Simulation summary

A free-standing 2.06 nm thick (0001) film of Pd2Al3 (P-3m1, No. 164) (20-atomic-layer slab, Al-terminated on both sides, unrelaxed spacing of 1.02 Å to the subsurface Pd layer) was studied in r²SCAN (remark: this method missed its lab check on elements' work functions), where its work function Φ equals 4.36 eV.